Calculated properties

With LC-ωPBE-D3(BJ)/SMD//B3LYP-D4, we obtain for the aqueous oxidation of the Ge-Si bond of Ge(SiH3)2(OH)-SiH3 (a cluster model of SiGe) by peracetic acid (3 further explicit waters, etchant at 1 mol/L, multistep oxidation) (remark: this method missed its lab check) a ΔG of the reactant complex vs. separated reactants (25 °C) of 16.2 kJ/mol, a relative Gibbs energy of the intermediate (bond unbroken, 25 °C, separated reactants = 0) of 60.5 kJ/mol, a Gibbs energy of the second transition state relative to the separated reactants (Ge-O forms, Ge-Si breaks and O-O breaks, 25 °C) of 88.9 kJ/mol and a relative free energy of the product complex (PC) at 25 °C, with the sum of the isolated reactants set to zero of -422.6 kJ/mol.
Calculations on Si(CH$_3$)$_2$(OH)–OH + HF$_2$⁻(aq) (Si–O cleavage, low-k SiCOH cluster model) (3 additional explicit water molecules, 1 M etchant, associative mechanism) with ωB97M-V/C-PCM//B3LYP-D4 (remark: this method missed its lab check) yield a ΔG of the reactant complex vs. separated reactants (25 °C) of 15.4 kJ/mol, a free energy of TS1 (Si–F formation with H transfer) relative to the isolated reactants at 25 °C of 71.6 kJ/mol, a free energy ΔG of the reaction intermediate referenced to infinitely separated reactants (adduct, 25 °C) of 47.3 kJ/mol, a G$_{rel}$(TS2) at 25 °C (Si–O bond rupture, isolated reactants = 0) of 49.3 kJ/mol and a relative free energy of the product complex (PC) at 25 °C, with the sum of the isolated reactants set to zero of 10.7 kJ/mol.
With LC-ωPBE-D3(BJ)/SMD//B3LYP-D4, we obtain for breaking of the Si–O bond in the SiO$_2$ model compound Si(OSiH$_3$)F$_2$-OSiH$_3$ by HF combined with H$_3$PO$_4$ under aqueous conditions (associative route in 1 M pre-associated etchant with 3 extra explicit solvent waters) (remark: this method missed its lab check) a ΔG of the reactant complex vs. separated reactants (25 °C) of 32.3 kJ/mol, a relative Gibbs energy of TS1 (Si-F formation, 25 °C, separated reactants taken as zero) of 57.3 kJ/mol, a ΔG for forming the first intermediate, an adduct, from the separate reactants at 25 °C of 25.7 kJ/mol, a G$_{rel}$ of intermediate 2 (adduct, 25 °C, reference: reactants at infinite separation) of 35.6 kJ/mol, a ΔG‡ for Si-O bond cleavage via TS3 measured from the separated reactants at 25 °C of 48.6 kJ/mol and a relative free energy of the product complex (PC) at 25 °C, with the sum of the isolated reactants set to zero of 35.7 kJ/mol.
With PBE0-D3(BJ)/SMD//B3LYP-D4, we obtain for the aqueous oxidation of the Ge-Si bond of GeH(GeH3)2-SiH3 (a cluster model of SiGe) by peracetic acid (3 further explicit waters, etchant at 1 mol/L, one-step oxidation) (remark: this method missed its lab check) a ΔG of the reactant complex vs. separated reactants (25 °C) of 19.4 kJ/mol, a Gibbs energy of the transition state relative to the separated reactants (Ge-O forms, Si-O forms, Ge-Si breaks, O-O breaks and 4 H transfers, 25 °C) of 96.4 kJ/mol and a relative free energy of the product complex (PC) at 25 °C, with the sum of the isolated reactants set to zero of -378.0 kJ/mol.
Calculations on the splitting of the Si-H bond of the SiGe model compound SiH(GeH$_3$)$_2$-H by the F⁻ anion in water (3 additional explicit water molecules, 1 M etchant, associative mechanism) with r²SCAN-D4/SMD//B3LYP-D4 (remark: this method missed its lab check) yield a ΔG of the reactant complex vs. separated reactants (25 °C) of 33.7 kJ/mol, a relative Gibbs energy of TS1 (Si-F formation, 25 °C, separated reactants taken as zero) of 52.7 kJ/mol, a free energy ΔG of the reaction intermediate referenced to infinitely separated reactants (adduct, 25 °C) of 45.7 kJ/mol, a ΔG(TS2, Si–H cleavage + H transfer) vs. separated reactants at 25 °C of 104.2 kJ/mol and a relative free energy of the product complex (PC) at 25 °C, with the sum of the isolated reactants set to zero of -21.2 kJ/mol.
Calculations on the Si-N bond-breaking reaction in wet etching of silicon nitride by aqueous F⁻ (cluster model Si(OH)$_3$-NH$_2$) (3 additional explicit water molecules, 1 M etchant, associative mechanism) with r²SCAN-D4/SMD//B3LYP-D4 (remark: this method missed its lab check) yield a ΔG of the reactant complex vs. separated reactants (25 °C) of 5.9 kJ/mol, a relative Gibbs energy of TS1 (Si-F formation, 25 °C, separated reactants taken as zero) of 33.5 kJ/mol, a ΔG for forming the first intermediate, an adduct, from the separate reactants at 25 °C of 25.1 kJ/mol, a ΔG of TS2 vs. separated reactants (H transfer, 25 °C) of 30.7 kJ/mol, a G$_{rel}$ of intermediate 2 (adduct, 25 °C, reference: reactants at infinite separation) of 14.6 kJ/mol and a Gibbs free energy change at 25 °C from the isolated reactants to the third transition state (transfer of hydrogen) of 14.3 kJ/mol.
Calculations on the aqueous cleavage of the In-N bond of [In(OH)3-NH2]⁻ (a cluster model of InN in an alkali) by H2O2 (keeping its O-O bond) (3 further explicit waters, etchant at 1 mol/L, a path on which the metal first binds the new group) with ωB97M-V/C-PCM//B3LYP-D4 (remark: this method missed its lab check; includes the metal's uptake of water; the metal may hold too few waters) yield a ΔG of the reactant complex vs. separated reactants (25 °C) of -67.1 kJ/mol, a Gibbs activation energy ΔG‡ of TS1 measured from the separate reactants (2 H transfers with formation of the In-O bond, 25 °C) of -47.0 kJ/mol, a Gibbs energy with respect to the infinitely separated reactants of the intermediate with the bond intact and a new group other than water coordinated to the metal at 25 °C of -64.8 kJ/mol, a G$_{rel}$(TS2) at 25 °C (In–N bond rupture, isolated reactants = 0) of -32.1 kJ/mol and a relative free energy of the product complex (PC) at 25 °C, with the sum of the isolated reactants set to zero of -41.0 kJ/mol.
Calculations on Si(OH)$_3$–OSiH$_3$ + H2O (aqueous Si–O cleavage, SiO$_2$ cluster model) (2 additional explicit water molecules, pure water, associative mechanism) with ωB97M-V/C-PCM//B3LYP-D4 (remark: this method missed its lab check) yield a ΔG of the reactant complex vs. separated reactants (25 °C) of 9.1 kJ/mol, a relative Gibbs energy of TS1 (Si-O formation, 25 °C, separated reactants taken as zero) of 53.6 kJ/mol, a free energy ΔG of the reaction intermediate referenced to infinitely separated reactants (adduct, 25 °C) of 53.6 kJ/mol, a Gibbs energy change from the separated reactants to transition state 2 (Si–O bond scission accompanied by 3 hydrogen transfers) at 25 °C of 105.2 kJ/mol and a relative free energy of the product complex (PC) at 25 °C, with the sum of the isolated reactants set to zero of 32.3 kJ/mol.
Calculations on the aqueous cleavage of the Si-H bond of Si(SiH3)F2-H (a cluster model of silicon) by F⁻ (3 further explicit waters, etchant at 1 mol/L, associative path) with ωB97M-V/SMD//B3LYP-D4 (remark: this method missed its lab check) yield a ΔG of the reactant complex vs. separated reactants (25 °C) of 35.4 kJ/mol, a Gibbs energy of the first transition state relative to the separated reactants (Si-F forms and Si-O forms, 25 °C) of 77.5 kJ/mol, a free energy ΔG of the reaction intermediate referenced to infinitely separated reactants (adduct, 25 °C) of 12.9 kJ/mol, a ΔG‡ of TS2 measured from the separated reactants at 25 °C (Si–H scission and 3 H transfers) of 71.4 kJ/mol and a relative free energy of the product complex (PC) at 25 °C, with the sum of the isolated reactants set to zero of -107.5 kJ/mol.
With ωB97M-V/C-PCM//B3LYP-D4, we obtain for Zr–O bond cleavage in ZrF$_3$-OZr(OH)$_3$ (a cluster model of ZrO$_2$) by HF in aqueous solution (3 additional explicit water molecules, 1 M etchant, pathway in which the metal first binds the incoming group) (remark: this method missed its lab check; includes the metal's uptake of water; the metal may hold too few waters; forms with a further bridge, which can be much lower, were left out) a ΔG of the reactant complex vs. separated reactants (25 °C) of -113.4 kJ/mol, a free energy of TS1 (Zr–F formation with H transfer) relative to the isolated reactants at 25 °C of -95.0 kJ/mol, a Gibbs energy with respect to the infinitely separated reactants of the intermediate with the bond intact and a new group other than water coordinated to the metal at 25 °C of -193.5 kJ/mol, a G$_{rel}$(TS2) at 25 °C (Zr–O bond rupture, isolated reactants = 0) of -129.5 kJ/mol and a relative free energy of the product complex (PC) at 25 °C, with the sum of the isolated reactants set to zero of -126.8 kJ/mol.
Calculations on the aqueous cleavage of the Si-N bond of Si(OH)2-NH in the ring Si(OH)2NH(SiH2NH) (a cluster model of silicon nitride) by water (3 further explicit waters, in pure water, associative path) with ωB97M-V/C-PCM//B3LYP-D4 (remark: this method missed its lab check) yield a ΔG of the reactant complex vs. separated reactants (25 °C) of 14.5 kJ/mol, a relative Gibbs energy of TS1 (Si-O formation, 25 °C, separated reactants taken as zero) of 46.3 kJ/mol, a free energy ΔG of the reaction intermediate referenced to infinitely separated reactants (adduct, 25 °C) of 41.0 kJ/mol and a relative free energy of the product complex (PC) at 25 °C, with the sum of the isolated reactants set to zero of -93.7 kJ/mol.
With LC-ωPBE-D3(BJ)/SMD//B3LYP-D4, we obtain for Si–O bond cleavage in SiF$_3$-OSi(CH$_3$)$_3$ (silylated oxide or low-k film cluster model) by OH⁻ in aqueous solution (3 additional explicit water molecules, 1 M etchant, associative mechanism) (remark: this method missed its lab check) a ΔG of the reactant complex vs. separated reactants (25 °C) of 36.7 kJ/mol, a ΔG for forming the first intermediate, an adduct, from the separate reactants at 25 °C of -60.8 kJ/mol, a ΔG(separated reactants → transition state 2) for forming the Si–O bond at 25 °C of -21.8 kJ/mol, a G$_{rel}$ of intermediate 2 (adduct, 25 °C, reference: reactants at infinite separation) of -25.0 kJ/mol, a Gibbs free energy of TS3 (2 H transfers) relative to the separated reactants at 25 °C of 11.1 kJ/mol and a relative free energy ΔG of the adduct INT3 at 25 °C with the separated reactants as reference of -12.6 kJ/mol.
With ωB97M-V/C-PCM//B3LYP-D4, we obtain for the splitting of the silicon–fluorine bond of Si(SiH$_3$)$_3$–F (a cluster mimicking silicon etched with a halogen) by solvent water with assistance from H$_3$PO$_4$ (direct mechanism with no adduct intermediate, 3 additional explicit waters, etchant concentration 1 mol/L) (remark: this method missed its lab check) a ΔG of the reactant complex vs. separated reactants (25 °C) of 19.4 kJ/mol, a G(TS) − G(separated reactants) for Si–O bond making, Si–F bond breaking and 4 H transfers at 25 °C of 83.2 kJ/mol and a relative free energy of the product complex (PC) at 25 °C, with the sum of the isolated reactants set to zero of 31.5 kJ/mol.
With r²SCAN-D4/SMD//B3LYP-D4, we obtain for the aqueous reaction of the OH⁻ anion with Zn(OH)(H$_2$O)$_2$-OGa(OH)$_2$(H$_2$O) (a model cluster for oxides of In, Ga, Zn or Sn, including IGZO and ITO) that breaks the Zn-O bond (hydrolytic pathway, 1 M etchant, 3 added explicit waters) (remark: this method missed its lab check; includes the metal's uptake of water; the metal may hold too few waters; forms with a further bridge, which can be much lower, were left out) a ΔG of the reactant complex vs. separated reactants (25 °C) of -36.4 kJ/mol, a free energy barrier to Zn–O bond breaking measured from the isolated reactants at 25 °C of -9.6 kJ/mol and a relative free energy of the product complex (PC) at 25 °C, with the sum of the isolated reactants set to zero of -28.8 kJ/mol.
With DLPNO-CCSD(T)/CBS//B3LYP-D4 plus ωB97M-V/SMD solvation, we obtain for the breaking of the Ge-O bond in GeH$_3$-OH with HF$_2$⁻ as the aqueous etching species (3 additional explicit water molecules, 1 M etchant, associative mechanism) (remark: this method missed its lab check) a ΔG of the reactant complex vs. separated reactants (25 °C) of 19.8 kJ/mol, a free energy ΔG of the reaction intermediate referenced to infinitely separated reactants (adduct, 25 °C) of 29.0 kJ/mol and a relative free energy of the product complex (PC) at 25 °C, with the sum of the isolated reactants set to zero of 18.0 kJ/mol.
With ωB97M-V/C-PCM//B3LYP-D4, we obtain for the splitting of the Si-H bond of the SiGe model compound Si(GeH$_3$)$_3$-H by the F⁻ anion in water (3 additional explicit water molecules, 1 M etchant, associative mechanism) (remark: this method missed its lab check) a ΔG of the reactant complex vs. separated reactants (25 °C) of 43.9 kJ/mol, a relative Gibbs energy of TS1 (Si-F formation, 25 °C, separated reactants taken as zero) of 66.3 kJ/mol, a free energy ΔG of the reaction intermediate referenced to infinitely separated reactants (adduct, 25 °C) of 42.9 kJ/mol, a ΔG(TS2, Si–H cleavage + H transfer) vs. separated reactants at 25 °C of 124.8 kJ/mol and a relative free energy of the product complex (PC) at 25 °C, with the sum of the isolated reactants set to zero of -17.4 kJ/mol.
With ωB97M-V/C-PCM//B3LYP-D4, we obtain for the aqueous cleavage of the Hf-O bond of Hf(OH)3-OZr(OH)3 (a cluster model of doped or mixed HfO2) by acid hydrolysis with H3O⁺ (hydrolytic pathway, 1 M etchant, 3 added explicit waters) (remark: this method missed its lab check; includes the metal's uptake of water; the metal may hold too few waters; forms with a further bridge, which can be much lower, were left out) a ΔG of the reactant complex vs. separated reactants (25 °C) of -133.4 kJ/mol, a free energy barrier to Hf–O bond breaking measured from the isolated reactants at 25 °C of -44.5 kJ/mol and a relative free energy of the product complex (PC) at 25 °C, with the sum of the isolated reactants set to zero of -119.2 kJ/mol.
With ωB97M-V/SMD//B3LYP-D4, we obtain for the aqueous cleavage of the Si-O bond of Si(OH)3-OAl(OH)3⁻ (a cluster model of a silicate of Al) by OH⁻ (3 additional explicit water molecules, 1 M etchant, associative mechanism) (remark: this method missed its lab check; continuum solvation is poor at so high a charge; includes the metal's uptake of water; the metal may hold too few waters; forms with a further bridge, which can be much lower, were left out) a ΔG of the reactant complex vs. separated reactants (25 °C) of 2.3 kJ/mol, a relative Gibbs energy of TS1 (Si-O formation, 25 °C, separated reactants taken as zero) of 56.3 kJ/mol, a ΔG for forming the first intermediate, an adduct, from the separate reactants at 25 °C of 44.0 kJ/mol, a G$_{rel}$ of intermediate 2 (adduct, 25 °C, reference: reactants at infinite separation) of 74.5 kJ/mol and a relative free energy of the product complex (PC) at 25 °C, with the sum of the isolated reactants set to zero of 17.9 kJ/mol.
With r²SCAN-D4/SMD//B3LYP-D4, we obtain for Si-N bond scission by aqueous HF in Si(NHSiH$_3$)(OH)$_2$-NHSiH$_3$ (a model cluster for Si3N4) (3 additional explicit water molecules, 1 M etchant, associative mechanism) (remark: this method missed its lab check) a ΔG of the reactant complex vs. separated reactants (25 °C) of 22.7 kJ/mol, a relative Gibbs energy of TS1 (Si-F formation, 25 °C, separated reactants taken as zero) of 49.1 kJ/mol, a ΔG for forming the first intermediate, an adduct, from the separate reactants at 25 °C of -12.1 kJ/mol, a G$_{rel}$ of intermediate 2 (adduct, 25 °C, reference: reactants at infinite separation) of -9.0 kJ/mol, a G$_{rel}$(TS2) at 25 °C (Si–N bond rupture, isolated reactants = 0) of -5.5 kJ/mol and a relative free energy of the product complex (PC) at 25 °C, with the sum of the isolated reactants set to zero of -38.2 kJ/mol.
With ωB97M-V/SMD//B3LYP-D4, we obtain for the reaction of the F⁻ anion with SiH$_2$(OH)–SnH$_3$ (model compound for SiGeSn) that cleaves the Si–Sn linkage in water (direct mechanism with no adduct intermediate, 3 additional explicit waters, etchant concentration 1 mol/L) (remark: this method missed its lab check) a ΔG of the reactant complex vs. separated reactants (25 °C) of 22.5 kJ/mol, a free energy ΔG at 25 °C of the first activated complex, in which Si-F forms as Si-Sn breaks, taking the separated reactants as zero of 48.6 kJ/mol, a G(intermediate) − G(separated reactants) at 25 °C (bond broken, new group on the center) of -14.0 kJ/mol, a ΔG of TS2 vs. separated reactants (H transfer, 25 °C) of 17.5 kJ/mol and a relative free energy of the product complex (PC) at 25 °C, with the sum of the isolated reactants set to zero of -50.1 kJ/mol.
Calculations on aqueous-phase Si–N bond rupture by the OH⁻ ion at a corner SiF-NH linkage (silicon nitride modelled as a Si$_4$(NH)$_6$ cage with H on its other corners) (3 additional explicit water molecules, 1 M etchant, associative mechanism) with LC-ωPBE-D3(BJ)/SMD//B3LYP-D4 (remark: this method missed its lab check) yield a ΔG of the reactant complex vs. separated reactants (25 °C) of 35.2 kJ/mol, a relative Gibbs energy of TS1 (Si-O formation, 25 °C, separated reactants taken as zero) of 56.3 kJ/mol, a ΔG for forming the first intermediate, an adduct, from the separate reactants at 25 °C of -11.8 kJ/mol, a ΔG of TS2 vs. separated reactants (H transfer, 25 °C) of 3.5 kJ/mol, a G$_{rel}$ of intermediate 2 (adduct, 25 °C, reference: reactants at infinite separation) of -6.3 kJ/mol and a ΔG‡ for Si-N bond cleavage via TS3 measured from the separated reactants at 25 °C of -0.4 kJ/mol.
Calculations on Ge–Ge oxidation in GeH$_2$F–GeH$_3$ (Ge cluster model) by HO$_2$⁻(aq) (3 extra explicit H2O, [etchant] = 1 M, multistep oxidation pathway) with ωB97M-V/SMD//B3LYP-D4 (remark: this method missed its lab check) yield a ΔG of the reactant complex vs. separated reactants (25 °C) of 21.5 kJ/mol, a Gibbs activation energy ΔG‡ of TS1 measured from the separate reactants (2 H transfers with formation of the Ge-O bond, 25 °C) of 29.9 kJ/mol, a free energy ΔG of the reaction intermediate referenced to infinitely separated reactants (adduct, 25 °C) of -13.2 kJ/mol and a relative free energy of the product complex (PC) at 25 °C, with the sum of the isolated reactants set to zero of -377.5 kJ/mol.
Calculations on Si–O bond cleavage in Si(OH)F$_2$-OH by F⁻ in aqueous solution (3 additional explicit water molecules, 1 M etchant, associative mechanism) with ωB97M-V/SMD//B3LYP-D4 (remark: this method missed its lab check) yield a ΔG of the reactant complex vs. separated reactants (25 °C) of 5.4 kJ/mol, a relative Gibbs energy of TS1 (Si-F formation, 25 °C, separated reactants taken as zero) of 16.4 kJ/mol, a ΔG for forming the first intermediate, an adduct, from the separate reactants at 25 °C of -14.0 kJ/mol, a ΔG(separated reactants → transition state 2) for forming the Si–O bond at 25 °C of 22.3 kJ/mol, a G$_{rel}$ of intermediate 2 (adduct, 25 °C, reference: reactants at infinite separation) of 20.5 kJ/mol and a Gibbs free energy of TS3 (2 H transfers) relative to the separated reactants at 25 °C of 54.2 kJ/mol.
Calculations on the Si-C bond-breaking step in wet etching of low-k SiCOH (modeled by the Si(OSiH$_3$)(OH)$_2$-CH$_3$ cluster) by HF in water (3 additional explicit water molecules, 1 M etchant, associative mechanism) with ωB97M-V/C-PCM//B3LYP-D4 (remark: this method missed its lab check) yield a ΔG of the reactant complex vs. separated reactants (25 °C) of 21.4 kJ/mol, a Gibbs activation energy ΔG‡ of TS1 measured from the separate reactants (4 H transfers with formation of the Si-F bond, 25 °C) of 129.2 kJ/mol, a free energy ΔG of the reaction intermediate referenced to infinitely separated reactants (adduct, 25 °C) of 41.8 kJ/mol, a second transition-state free energy at 25 °C for silicon–carbon bond cleavage with 3 hydrogen transfers, referenced to infinitely separated reactants of 170.2 kJ/mol and a relative free energy of the product complex (PC) at 25 °C, with the sum of the isolated reactants set to zero of -92.7 kJ/mol.
With ωB97M-V/SMD//B3LYP-D4, we obtain for aqueous-phase silicon–oxygen bond scission by HF in silicon oxynitride modeled as the Si(OSiH$_3$)$_2$(NH$_2$)-OSiH$_3$ cluster (3 additional explicit water molecules, 1 M etchant, associative mechanism) (remark: this method missed its lab check) a ΔG of the reactant complex vs. separated reactants (25 °C) of 22.7 kJ/mol, a relative Gibbs energy of TS1 (Si-F formation, 25 °C, separated reactants taken as zero) of 27.2 kJ/mol, a ΔG for forming the first intermediate, an adduct, from the separate reactants at 25 °C of -28.9 kJ/mol, a ΔG(separated reactants → transition state 2) for forming the Si–O bond at 25 °C of -6.3 kJ/mol, a G$_{rel}$ of intermediate 2 (adduct, 25 °C, reference: reactants at infinite separation) of -17.3 kJ/mol and a Gibbs free energy of TS3 (3 H transfers) relative to the separated reactants at 25 °C of 17.4 kJ/mol.
Calculations on acid hydrolysis of the Si–N bond in the silicon nitride cluster model Si(NH$_2$)$_2$(OH)-NHSiH$_3$ by H$_3$O⁺ in aqueous solution (no further explicit waters, etchant at 1 mol/L, associative path) with DLPNO-CCSD(T)/CBS//B3LYP-D4 plus ωB97M-V/SMD solvation (remark: this method missed its lab check; with so few waters the separated reactants lie too high, so the etchant seems too reactive) yield a ΔG of the reactant complex vs. separated reactants (25 °C) of -85.5 kJ/mol, a free energy of TS1 (Si–O formation with H transfer) relative to the isolated reactants at 25 °C of -8.8 kJ/mol, a ΔG for forming the first intermediate, an adduct, from the separate reactants at 25 °C of -137.1 kJ/mol, a ΔG of TS2 vs. separated reactants (H transfer, 25 °C) of -8.8 kJ/mol, a G$_{rel}$ of intermediate 2 (adduct, 25 °C, reference: reactants at infinite separation) of -115.5 kJ/mol and a ΔG‡ for Si-N bond cleavage via TS3 measured from the separated reactants at 25 °C of -90.0 kJ/mol.
With ωB97M-V/C-PCM//B3LYP-D4, we obtain for the aqueous cleavage of the Si-Si bond of Si(OH)3-SiH3 (a cluster model of silicon) by HF (2 further explicit waters, etchant at 1 mol/L, associative path) (remark: this method missed its lab check) a ΔG of the reactant complex vs. separated reactants (25 °C) of 23.0 kJ/mol, a Gibbs activation energy ΔG‡ of TS1 measured from the separate reactants (2 H transfers with formation of the Si-F bond, 25 °C) of 70.4 kJ/mol, a free energy ΔG of the reaction intermediate referenced to infinitely separated reactants (adduct, 25 °C) of 60.2 kJ/mol, a ΔG‡ of TS2 for Si–Si scission with 2 H transfers at 25 °C, measured from the separated reactants of 96.6 kJ/mol and a relative free energy of the product complex (PC) at 25 °C, with the sum of the isolated reactants set to zero of -117.4 kJ/mol.
Calculations on the aqueous cleavage of the Si-O bond of Si(CH3)3-OSi(OH)3 (a cluster model of a silylated oxide or low-k film) by HF with HCl (3 further explicit waters, etchant at 1 mol/L, its parts already together, direct path with no adduct) with ωB97M-V/SMD//B3LYP-D4 (remark: this method missed its lab check) yield a ΔG of the reactant complex vs. separated reactants (25 °C) of 13.0 kJ/mol, a G(TS) − G(separated reactants) for Si–F bond making, Si–O bond breaking and 2 H transfers at 25 °C of 87.3 kJ/mol and a relative free energy of the product complex (PC) at 25 °C, with the sum of the isolated reactants set to zero of 7.5 kJ/mol.
Calculations on the aqueous cleavage of the Si-N bond of Si(NH2)2F-NHSiH3 (a cluster model of silicon nitride) by HO2⁻ (keeping its O-O bond) (3 additional explicit water molecules, 1 M etchant, associative mechanism) with r²SCAN-D4/SMD//B3LYP-D4 (remark: this method missed its lab check) yield a ΔG of the reactant complex vs. separated reactants (25 °C) of 7.5 kJ/mol, a relative Gibbs energy of TS1 (Si-O formation, 25 °C, separated reactants taken as zero) of 25.5 kJ/mol, a ΔG for forming the first intermediate, an adduct, from the separate reactants at 25 °C of -12.7 kJ/mol, a G$_{rel}$ of intermediate 2 (adduct, 25 °C, reference: reactants at infinite separation) of 18.8 kJ/mol, a ΔG‡ for Si-N bond cleavage via TS3 measured from the separated reactants at 25 °C of 30.3 kJ/mol and a relative free energy of the product complex (PC) at 25 °C, with the sum of the isolated reactants set to zero of -30.1 kJ/mol.
With ωB97M-V/SMD//B3LYP-D4, we obtain for the oxidative attack of H$_2$O$_2$ on the Ge–Si bond of the Ge(SiH$_3$)F$_2$–SiH$_3$ cluster model of SiGe in water (3 extra explicit H2O, [etchant] = 1 M, multistep oxidation pathway) (remark: this method missed its lab check) a ΔG of the reactant complex vs. separated reactants (25 °C) of 22.6 kJ/mol, a Gibbs energy of the first transition state relative to the separated reactants (Si-O forms, Ge-Si breaks and H transfer, 25 °C) of 52.4 kJ/mol, a relative Gibbs free energy of the intermediate at 25 °C (bond broken and not replaced, separated reactants = 0) of 29.7 kJ/mol and a Gibbs energy of the second transition state relative to the separated reactants (Ge-O forms, O-O breaks and H transfer, 25 °C) of 74.1 kJ/mol.
Calculations on the rupture of the Si–N linkage of SiF$_3$-NHSiH$_3$, a molecular model of silicon nitride, by F⁻ together with NH$_4$⁺ in aqueous medium (associative route in 1 M pre-associated etchant with 3 extra explicit solvent waters) with DLPNO-CCSD(T)/CBS//B3LYP-D4 plus ωB97M-V/SMD solvation (remark: this method missed its lab check) yield a ΔG of the reactant complex vs. separated reactants (25 °C) of 19.4 kJ/mol, a relative Gibbs energy of TS1 (Si-F formation, 25 °C, separated reactants taken as zero) of 21.2 kJ/mol, a ΔG for forming the first intermediate, an adduct, from the separate reactants at 25 °C of -28.5 kJ/mol, a G$_{rel}$ of intermediate 2 (adduct, 25 °C, reference: reactants at infinite separation) of 13.8 kJ/mol, a Gibbs free energy change at 25 °C from the isolated reactants to the third transition state (transfer of hydrogen) of 14.9 kJ/mol and a relative free energy ΔG of the adduct INT3 at 25 °C with the separated reactants as reference of -21.1 kJ/mol.
With r²SCAN-D4/SMD//B3LYP-D4, we obtain for the aqueous cleavage of the Si-N bond of Si(NHSiH3)F2-NHSiH3 (a cluster model of silicon nitride) by HF (3 further explicit waters, etchant at 1 mol/L, associative path) (remark: this method missed its lab check) a ΔG of the reactant complex vs. separated reactants (25 °C) of 24.6 kJ/mol, a Gibbs activation energy ΔG‡ of TS1 measured from the separate reactants (2 H transfers with formation of the Si-F bond, 25 °C) of 33.5 kJ/mol, a ΔG for forming the first intermediate, an adduct, from the separate reactants at 25 °C of 9.5 kJ/mol, a G$_{rel}$ of intermediate 2 (adduct, 25 °C, reference: reactants at infinite separation) of -17.4 kJ/mol and a relative free energy of the product complex (PC) at 25 °C, with the sum of the isolated reactants set to zero of -48.3 kJ/mol.